Formula & System & Theory & Remark & Thermochemical reaction threshold ΔE(0 K) [eV] \\
\hline
gas-phase dissociative electron attachment e⁻ + MnCp(CO)(NH3) → MnCp(CO)⁻ + NH3 & - & ωB97M-V//ωB97X-D3(BJ) & not checked against measurements; a ground state's spin is unsure; spin-contaminated & 0.03 \\
gas-phase ion-pair formation e⁻ + PtMe2(PMe3) → PtMe(PMe3)⁺ + CH3⁻ + e⁻ & - & r²SCAN-D4//ωB97X-D3(BJ) & not checked against measurements & 8.34 \\
gas-phase dissociative electron attachment e⁻ + MgCp(NHtBu) → Mg(NHtBu)⁻ + Cp & - & ωB97M-V//ωB97X-D3(BJ) & not checked against measurements & 2.53 \\
gas-phase dissociative ionization e⁻ + V(O)Et3 → V(O)Et2⁺ + C2H5 + 2 e⁻ & - & ωB97M-V//ωB97X-D3(BJ) & not checked against measurements & 9.05 \\
the gas-phase dissociative ionization e⁻ + Hf(NMe2)(OMe) → Hf(OMe) + NMe2⁺ (rearranged) + 2 e⁻ & - & r²SCAN-D4//ωB97X-D3(BJ) & not checked against measurements & 9.57 \\
the gas-phase dissociative electron attachment e⁻ + Se(OiPr)2 → Se(OiPr) + OiPr⁻ & - & r²SCAN-D4//ωB97X-D3(BJ) & not checked against measurements & 0.64 \\
gas-phase dissociative ionization e⁻ + Zr(OMe)4(PH3) → Zr(OMe)4⁺ + PH3 + 2 e⁻ & - & r²SCAN-D4//ωB97X-D3(BJ) & not checked against measurements & 8.77 \\
the gas-phase ion-pair formation e⁻ + ScCl3(NMe3) → ScCl2(NMe3)⁺ + Cl⁻ + e⁻ & - & ωB97M-V//ωB97X-D3(BJ) & not checked against measurements & 7.69 \\
gas-phase ion-pair formation e⁻ + SeH(NEt2) → SeH⁻ + NEt2⁺ (rearranged) + e⁻ & - & ωB97M-V//ωB97X-D3(BJ) & not checked against measurements & 4.96 \\
the gas-phase ion-pair formation e⁻ + HiPr-fmd → CH3CHNCHNHCH(CH3)2⁺ + CH3⁻ + e⁻ & parent molecule: N,N'-diisopropylformamidine & CCSD(T)//ωB97X-D3(BJ) & not checked against measurements & 8.77 \\
the gas-phase dissociative ionization e⁻ + NbCl5(PMe3) → NbCl5⁺ + PMe3 + 2 e⁻ & - & B2GP-PLYP-D3(BJ)//ωB97X-D3(BJ) & not checked against measurements & 11.64 \\
formation of the CO⁺/Ru(CO)₂(OH₂)⁻ ion pair in electron collisions with free Ru(CO)₃(OH₂) molecules & - & CCSD(T)//ωB97X-D3(BJ) & not checked against measurements; some of this molecule's thresholds have a large triples correction & 14.62 \\
gas-phase dissociative electron attachment e⁻ + InH(NMe2)2 → InH(NMe2) + NMe2⁻ & - & CCSD(T)//ωB97X-D3(BJ) & not checked against measurements & 2.08 \\
gas-phase dissociative electron attachment e⁻ + MnCp(CO)2(NH3) → Mn(CO)2(NH3)⁻ + Cp & - & PBE0-D3(BJ)//ωB97X-D3(BJ) & not checked against measurements; the double hybrid and the other functionals disagree; a ground state's spin is unsure & 3.12 \\
gas-phase dissociative ionization e⁻ + Co(iPr-amd)2 → Co(iPr-amd) + iPr-amd⁺ (rearranged) + 2 e⁻ & iPr-amd: N,N'-diisopropylacetamidinato & B2GP-PLYP-D3(BJ)//ωB97X-D3(BJ) & not checked against measurements; spin-contaminated; an electronic state is unsure & 10.18 \\
gas-phase electron-impact dissociative ionization e + OsO₃F₂ → OsO₃F⁺ + F + 2e & - & CCSD(T)//ωB97X-D3(BJ) & not checked against measurements; some of this molecule's thresholds have a large triples correction & 12.55 \\
gas-phase ion-pair formation e⁻ + FeCp(OH) → FeCp⁺ + OH⁻ + e⁻ & - & CCSD(T)//ωB97X-D3(BJ) & not checked against measurements & 9.52 \\
gas-phase DEA pathway of MoF₅(SH) with MoF₅⁻ as the ionic fragment and SH as the neutral fragment & - & CCSD(T)//ωB97X-D3(BJ) & not checked against measurements; some of this molecule's thresholds have a large triples correction & -2.04 \\
the gas-phase dissociative ionization e⁻ + VCl3(NEt2) → VCl3 + NEt2⁺ (rearranged) + 2 e⁻ & - & B2GP-PLYP-D3(BJ)//ωB97X-D3(BJ) & not checked against measurements; spin-contaminated & 7.37 \\
gas-phase dissociative ionization e⁻ + WO2H(OiPr) → WO2H + OiPr⁺ (rearranged) + 2 e⁻ & - & CCSD(T)//ωB97X-D3(BJ) & not checked against measurements; some of this molecule's thresholds have a large triples correction & 10.87 \\
gas-phase dissociative ionization e⁻ + FeCp2 → FeCp + Cp⁺ + 2 e⁻ & - & CCSD(T)//ωB97X-D3(BJ) & not checked against measurements; a large triples correction; a ground state's spin is unsure & 13.36 \\
gas-phase dissociative electron attachment e⁻ + Pt(MeCp)HMe2 → Pt(MeCp)Me2 + H⁻ & - & ωB97M-V//ωB97X-D3(BJ) & not checked against measurements & 2.09 \\
formation of Cl⁻ and neutral LaCl₂(py) by DEA to LaCl₃(py) in the gas phase & py: pyridine & r²SCAN-D4//ωB97X-D3(BJ) & not checked against measurements & 1.42 \\
the gas-phase dissociative ionization e⁻ + InBr3(OMe2) → InBr3 + Me2O⁺ + 2 e⁻ & - & CCSD(T)//ωB97X-D3(BJ) & not checked against measurements & 10.94 \\
gas-phase dissociative electron attachment e⁻ + Ni(vtms)(CO)3 → Ni(CO)3⁻ + SiMe3(vinyl) & vtms: vinyltrimethylsilane & ωB97M-V//ωB97X-D3(BJ) & not checked against measurements & -0.14 \\
F⁻ formation from gaseous NbF₃Cl₂ by electron-induced ion-pair dissociation, leaving NbF₂Cl₂⁺ & - & CCSD(T)//ωB97X-D3(BJ) & not checked against measurements & 9.57 \\
dissociative electron ionisation of isolated Mo(CO)₃(NH₃) (products: Mo(CO)₂(NH₃), CO⁺, 2 e⁻) & - & CCSD(T)//ωB97X-D3(BJ) & not checked against measurements; a ground state's spin is unsure & 16.51 \\
gas-phase dissociative ionization e⁻ + TiCl3(dmae) → TiCl2(dmae) + Cl⁺ + 2 e⁻ & dmae: 2-dimethylaminoethoxo & B2GP-PLYP-D3(BJ)//ωB97X-D3(BJ) & not checked against measurements & 16.55 \\
gas-phase dissociative ionization e⁻ + Co(MeCp)(C4H6) → Co(C4H6)⁺ + MeCp + 2 e⁻ & ligand: butadiene & ωB97M-V//ωB97X-D3(BJ) & not checked against measurements & 9.96 \\
gas-phase dissociative ionization e⁻ + Ti(OMe)4(SMe2) → Ti(OMe)4 + Me2S⁺ + 2 e⁻ & - & r²SCAN-D4//ωB97X-D3(BJ) & not checked against measurements & 8.71 \\
gas-phase dissociative ionization e⁻ + Sc(NEtMe)2(OH) → Sc(NEtMe)2 + OH⁺ + 2 e⁻ & - & B2GP-PLYP-D3(BJ)//ωB97X-D3(BJ) & not checked against measurements & 18.50 \\
dissociative electron capture by gaseous ZrCl₄(NH₃) to give ZrCl₃(NH₃)⁻ and atomic chlorine & - & CCSD(T)//ωB97X-D3(BJ) & not checked against measurements & 3.76 \\